1. La2TaMoN5 (P2_1): r²SCAN bulk resistivity times mean free path along the axis where the product is largest 264 ×10⁻¹⁶ Ω m²
2. Pr(HPO3)(H2PO2)·2H2O (P2_12_12_1): r2SCAN+rVV10 effective hole mass parallel to b 1.3 m_0, effective mass of holes in the a direction 5.6 m_0